First-principles data

[r2SCAN+rVV10] F-43m AlSb(110) on Pnma YAlO3(001): work of separation = 1.17 J/m^2, shortest distance across the interface = 1.76 Å, interfacial dipole energy = 0.947 eV
[r2SCAN+rVV10] Rb3AuO(100) (Pm-3m) on a Rb2O(100) (Fm-3m) substrate, lattice match 2: work of separation = 0.604 J/m^2, shortest distance across the interface = 2.53 Å, interfacial dipole energy = 0.634 eV
[r2SCAN meta-GGA] cubic Co3Si [Fm-3m]: magnetic moment = 1.07 μ_B/atom
[r2SCAN meta-GGA] orthorhombic Y2MnC4 [Ibam]: volume per atom = 13.3 Å³/atom
[r2SCAN+rVV10] Cr(110) coating on LiTaO3(10−10) (lithium niobate structure): interfacial spacing d = 1.53 Å
[r2SCAN+rVV10] NiAl(110) coating on CaZrO3(001) (orthorhombic perovskite structure): interfacial spacing d = 2.15 Å
[r2SCAN+rVV10] Hg2GeSe4(001) (I-4) on a BaSnO3(100) (Pm-3m) substrate: work of separation = 0.747 J/m^2, shortest distance across the interface = 2.25 Å, interfacial dipole energy = -0.0479 eV
[r2SCAN+rVV10] Fm-3m HfB12(111) on P63/mmc Ti(0001): work of separation = 8.73 J/m^2, shortest distance across the interface = 2.31 Å, contact potential difference V_CPD = 1.31 eV
[r2SCAN+rVV10] CoSi(111) (P2_13) on a Pt3Te4(0001) (R-3m) substrate: work of separation = 1.69 J/m^2, shortest distance across the interface = 2.45 Å, contact potential difference V_CPD = 0.195 eV
[r2SCAN+rVV10 with HSE06 band edges] K2O(111) (Fm-3m)/PoO2(111) (Fm-3m): valence band offset ΔE_v (positive if lower in PoO2) = 2.42 eV, conduction band offset ΔE_c (positive if lower in PoO2) = 3.47 eV
[r2SCAN+rVV10 with HSE06 band edges] Mg(0001) on SrHfO3(001) (orthorhombic perovskite structure): E_c − E_F at the interface = 1.05 eV
[r2SCAN+rVV10] MgBr2 on ZrNCl: E_bind = 10.6 meV/Å², vdW gap width = 3.35 Å, interface dipole potential step = 0.0123 eV